Calculated properties

| formula | case | theory | remark | net number of Ir atoms deposited per unit area per cycle at 200 °C [atoms/nm²] |
|---|---|---|---|---|
| thermal atomic layer deposition of iridium on Ir(100) from IrCp(cod) followed by O$_2$ and then H$_2$ | doses: 10 Pa for 2 s then 100 Pa for 10 s then 100 Pa for 10 s, with 5 s purges, cod: 1,5-cyclooctadiene | a mean-field microkinetic model on rev-vdW-DF2 (worse than guessing on published processes) | this model missed its lab check; the model has no sink for the precursor's carbon, so any that stays limits growth; no growth of Ir; that may be false, as this functional puts deposition too far uphill | 0.017 |